First-principles data

formula; symmetry; system; functional; remark; result
(110) face of rutile TiO2 without adsorbates; -; reaction Ti(hfac)4* + 4 H* (on O) → Ti vacancy holding 4 H + Ti(hfac)4(g) at a top Ti atom (originally bonded to 5 O), 1.15 nm² cell; rev-vdW-DF2//r2SCAN+rVV10; "not checked against measurements; crowded by its periodic images; sensitive to the slab's thickness"; energy required for desorption of the etch product 1.47 eV
HfO2; Pca21; N on O's site next to a vacancy of O, charge 0, spin 1/2, on the O site with 3 Hf at a mean 2.10 Å and the O site with 4 Hf at a mean 2.18 Å, about C1 symmetry, nucleus: O with 4 Hf at 2.13 to 2.29 Å, 2.13 Å from the atom with the most spin; r2SCAN on HSE06 geometries; the electron may be partly the host's own; "CQ(¹⁷O) -1.19 MHz; net unpaired spin inside the atomic Voronoi polyhedron 0.015 electrons"
Mg-doped polar orthorhombic Hf0.5Zr0.5O2 (Pca2₁) with Mg on 3.12% of cation sites and charge-compensating vacancies on 1.56% of O sites; -; (111) film at -3% biaxial strain, one quasi-random Zr16Hf15MgO63 cell, uniform polarization reversal with oxygen crossing the cation planes, through Pbcm; HSE06 on r2SCAN+rVV10 geometries; not checked against measurements; energy barrier for polarization reversal 147.5 meV per formula unit
MoO2Cl2 + SiH3N(CH3)2 → MoO2(N(CH3)2)Cl + SiH3Cl metathesis in the gas phase; -; -; ωB97M-V//ωB97X-D3(BJ); not checked against measurements; "enthalpy of reaction at 298 K -31.0 kJ mol⁻¹; Gibbs free energy of reaction at 100 °C and 1 bar -26.8 kJ mol⁻¹; Gibbs free energy of reaction at 200 °C and 1 bar -25.4 kJ mol⁻¹; Gibbs free energy of reaction at 300 °C and 1 bar -23.9 kJ mol⁻¹; Gibbs free energy of reaction at 400 °C and 1 bar -22.3 kJ mol⁻¹"
a 3-layer stack of MoS2 in AbA BcB CaC stacking; -; sites lettered from the bottom, anions in capitals; rev-vdW-DF2; not checked against measurements; "VBM energy with the top-side vacuum level set to zero -5.646 eV; EC − E_vac,top -4.583 eV"
one Ti atom on a free-standing 1H-MoS2 sheet with an isolated Mo vacancy; -; -; rev-vdW-DF2 on r2SCAN+rVV10 geometries; the same calculation in r2SCAN+rVV10 missed its lab check; "binding strength at the deepest site, measured from the isolated atom (positive if bound) 12.60 eV; energy of the lowest-energy site referenced to the adatom on the pristine sheet -9.88 eV"
SiBr2Cl adsorbed on Si-terminated ZrSi2(021) (axes c < a < b); -; -; rev-vdW-DF2; -; "net QTAIM charge on the adsorbate -0.47 e; adsorption-induced work function shift Δφ for a surface area of 0.92 nm² per adsorbate -0.05 eV; maximum harmonic vibrational wavenumber of the adsorbate 513 cm-1"
4H-silicon carbide; P6_3mc, No. 186; chlorine substitutional on carbon, 4H polytype, charge 0, spin 1/2, on the hexagonal site of C, about Cs symmetry, nucleus: Si with 4 C at 1.89 to 1.90 Å and 1 Si at 2.64 Å, 2.64 Å from the atom with the most spin; PBEsol on HSE06 geometries; -; net unpaired spin inside the atomic Voronoi polyhedron 0.052 electrons
Sn(NMe2)4 adsorbed on Si(111), with one CH3 on each top Si atom; -; coverage 0.87 per nm², intact; rev-vdW-DF2//r2SCAN+rVV10; not checked against measurements; Ead (negative values indicate attraction to the surface) -0.49 eV
amorphous Si2N2O with surface concentrations [NH2] = 1.7 nm⁻², [OH] = 3.4 nm⁻² and [NH] = 3.4 nm⁻²; -; "etch step (*NH)(*O)SiF2 + HCl(g) → (*O)SiClF2···*NH2 (HCl adding across the Si-N back bond; once the site has reacted with 1 HF), at the Si that starts bonded to F at 1.58, F at 1.60, O at 1.62 and N at 1.68 Å, 1.18 nm² cell"; r2SCAN+rVV10; "its edge-sharing tetrahedra may be unusually reactive; one patch of a glass that a learned potential made; one site of one small amorphous model; other bonds change too; the surface is metastable, as it has a lower form"; calculated gap between the highest occupied and lowest unoccupied levels of the thin slab with adsorbed products, including surface states 4.47 eV
Al(CH3CH(CH2)CH3)3 adsorbed on Al-terminated θ-CuAl2(001) precovered with 1.1 acac per nm²; -; 1.83 nm² cell, acac: acetylacetonate; RPBE//rev-vdW-DF2; "the same calculation in rev-vdW-DF2 missed its lab check on clean surfaces; the surface itself rearranges"; adsorption energy, with more negative values meaning stronger binding 0.72 eV
the gas-phase protolysis ScBr3 + CH3OH → Sc(CH3O)Br2 + HBr; -; -; collision-limit rate theory on ωB97M-V//ωB97X-D3(BJ); "this method missed its lab check on rates; no saddle was found, and the real rate may be far lower; the pair may be trapped as a complex"; "log10 k∞ at 100 °C (upper limit, k∞ in cm³ molecule⁻¹ s⁻¹) -10.2; log10 k∞ at 200 °C (upper limit, k∞ in cm³ molecule⁻¹ s⁻¹) -10.1; log10 k∞ at 300 °C (upper limit, k∞ in cm³ molecule⁻¹ s⁻¹) -9.9; log10 k∞ at 400 °C (upper limit, k∞ in cm³ molecule⁻¹ s⁻¹) -9.9"
amorphous Al2O3 with 7.2×10¹⁴ OH/cm²; -; reaction PH3 → PH2* + H* (with the H going to the surface's O), 1.11 nm² cell, gas at 10 Pa; transition-state theory on optB88-vdW//r2SCAN+rVV10; "r2SCAN+rVV10 missed its lab check on sticking probabilities; one patch of a glass that a learned potential made; other bonds change too; the slab has a lower form"; log kb (base 10, backward reaction, s⁻¹) at 250 °C 6.4
bare W(110) slab; -; "reaction MoCl5 → MoCl4* + Cl* at a full inhibitor layer of methanethiol (bound by MeSH → CH3S* + ½ H2; 8.1 per nm²), less one molecule per cell,, 1.48 nm² cell"; r2SCAN+rVV10; "not checked against measurements; the reference layer relaxed to a lower form"; "apparent activation energy relative to the separated reactants -1.48 eV; ΔETS, inhibited minus uninhibited surface, each at its best site 5.28 eV"
gas-phase dissociative electron attachment e⁻ + GaBr3(NCMe) → GaBr3⁻ + MeCN; -; NCMe: acetonitrile; r2SCAN-D4//ωB97X-D3(BJ); not checked against measurements; 0 K thermochemical threshold energy -1.28 eV
α-cristobalite SiO2(101) at a single-silanol coverage of 4.9 groups/nm²; -; etch step (*CH2)SiF2(CH3) + HF(g) → *CH3 + SiF3(CH3)(g) (HF breaking the last Si-C back bond), 1.63 nm² cell; HSE06-D3(BJ)//r2SCAN+rVV10; r2SCAN+rVV10 missed its lab check on barriers; "Ea (from the adsorbed state) 1.98 eV; ETS (relative to separated reactants) 1.38 eV; reverse activation barrier with respect to the adsorbed final state 2.79 eV"
BMe3 adsorbed on bare NiSi(010), in the setting Pnma, whose b is the shortest axis; -; coverage 0.89 per nm², intact; r2SCAN+rVV10; "the thin slab distorts; the surface is metastable, as it has a lower form"; "E_def(surface) 0.16 eV; adsorbate distortion energy 1.40 eV; interaction energy of the deformed adsorbate and surface -2.22 eV; nonlocal correlation contribution to the adsorption energy (dispersion) -0.46 eV"
amorphous phase of In-Ga-Zn-O with 10:1:1 cation stoichiometry; -; "O atom (bonded to 2 In and 1 Ga; to 3 In without the defect; 2.83 Å from the defect) at interstitial H (charge -1; as a hydroxyl; nearest metals In at 2.5 Å, In at 2.8 Å, In at 2.8 Å, Ga at 2.8 Å and Zn at 2.9 Å)"; HSE06 on r2SCAN geometries; "such values missed their lab check; a learned potential made the glass; it may ionize in a larger cell; metals trap two of the electrons, and in HSE06 such forms are almost never as stable as charge +1; includes a lasting rearrangement of the glass"; NQCC C_Q for ¹⁷O 4.52 MHz
reaction Si2H6* → 2 SiH3* on Si/Ti-terminated C54-TiSi2(131) (axes a < b < c); -; -; harmonic transition-state theory on optB88-vdW//rev-vdW-DF2; the same calculation in rev-vdW-DF2 missed its lab check on barriers; "log10(k1/s⁻¹), forward step, T = 200 °C 4.8; log10(k1/s⁻¹), forward step, T = 300 °C 6.1; log10(k1/s⁻¹), forward step, T = 400 °C 7.1; log₁₀(k_−1/s⁻¹), reverse step, per site with θ = 1 for each reacting adsorbate, T = 300 °C -2.9; log10 of the reactive sticking probability at 300 °C 0.0"
underdense amorphous InGaZnO4 of density 4.75 g/cm³; -; "O atom (neighbours Ga at 1.89 Å (which has 4 O), In at 2.10 Å (5 O), In at 2.11 Å (4 O); 3.02 Å from the defect) at an O vacancy (charge +1; the missing O was bonded to 1 In and 2 Ga; nearest metals In at 1.8 Å, Ga at 1.8 Å, Ga at 2.8 Å, Ga at 3.2 Å and Zn at 3.6 Å)"; r²SCAN; "not checked against measurements; a learned potential made the glass; this form is never the stable one in HSE06"; "¹⁷O a_iso -80.0 MHz; smallest-magnitude principal component of the oxygen-17 hyperfine interaction -69.0 MHz; ¹⁷O hyperfine coupling Ayy (intermediate-magnitude principal value) -70.0 MHz; oxygen-17 principal hyperfine parameter A of largest magnitude -101 MHz"
HF2⁻-induced rupture of the Si–Si bond in the model SiGe cluster SiH(GeH3)2-SiH3 in water; -; 3 further explicit waters, etchant at 1 mol/L, associative path; r2SCAN-D4/SMD//B3LYP-D4; this method missed its lab check; "Δ‡G at 25 °C (greatest increase from the reactants or any preceding local minimum) 116.8 kJ mol⁻¹; base-10 logarithm of the per-bond Eyring rate in s⁻¹ at 25 °C and an etchant concentration of 1 mol L⁻¹ -7.7"
single Na atom on freestanding monolayer 1H-MoS2 with an O_S substitutional defect in the upper face; -; -; RPBE on r2SCAN+rVV10 geometries; not checked against measurements; "through-layer migration barrier for an atom landing on the upper face, relative to its landing site 7.75 eV; Ea for penetration of the sheet from below, from the landing site 7.41 eV"
otherwise H-covered Si(001)-2×1; -; reaction NH3(g) → NH2* + H* (dissociative adsorption) at the two atoms of one dimer (bare Ge and bare Ge), 2.36 nm² cell; rev-vdW-DF2//r2SCAN+rVV10; r2SCAN+rVV10 missed its lab check on barriers; "Ea from the adsorbed state 1.22 eV; TS energy vs. separated reactants 0.20 eV; ΔE‡_rev 1.13 eV"
amorphous Ga-Zn-O with Ga:Zn = 1:2; -; O atom (bonded to 1 Ga and 3 Zn at 1.84 to 2.45 Å), defect-free, quenched sample 2; LAK on r2SCAN geometries; "such values missed their lab check; a learned potential made the glass"; NQCC C_Q for ¹⁷O -3.76 MHz